Simulation summary

We ran HISS on Zr on Cd's site in zinc-blende CdTe (space group F-43m) (net spin 0 μB at charge +2 and 1 μB at charge +1) and found that its mass-weighted atomic displacement between the relaxed +2 and +1 charge states is 3.23 amu^½ Å and its maximum atomic displacement between charge states +2 and +1 is 0.08 Å. When the etch step (*Ge)GeH3 + HF(g) + H2O(g) → *GeH + GeH3F(g) + H2O(g) (HF breaking the last Ge-Ge back bond, with H2O as the proton's relay) on Ge(111) with a single hydrogen atom chemisorbed on each first-layer germanium atom (supercell cross-section 1.25 nm²) is calculated with r2SCAN+rVV10, the Δμ⊥ per cell (outward positive, post-step minus pre-step surface, any gas product gone) is -0.01 e Å. We ran rev-vdW-DF2 on the band of the antisymmetric deformation of CH3 bonded to Si (6 modes per cell) at the reacting site after the step O-H* + SiMe3(NMe2) → O-SiMe3* + HNMe2 on amorphous InGaZnO₄ slab bearing 6.9 OH per square nanometer of surface (supercell cross-section 1.2 nm²) (remark: not checked against measurements; one small patch, and a learned potential made the glass; the product may have lower forms) and found that its integrated IR absorption intensity per cell, polarised along the surface normal is 4.2 km/mol. When P_Se–V_Se in 2H-WSe₂ (2H polytype, at the measured lattice, charge -1, C1 symmetry, atom: the defect's P, with 3 W as neighbours) is calculated with r2SCAN, the single-atom spring constant k_max along the stiffest direction with all other atoms clamped is 14.8 eV/Å², the middle eigenvalue of the on-site force-constant matrix with all other atoms held fixed is 12.9 eV/Å² and the self-force constant along the softest principal axis with the rest of the lattice frozen is 10.4 eV/Å².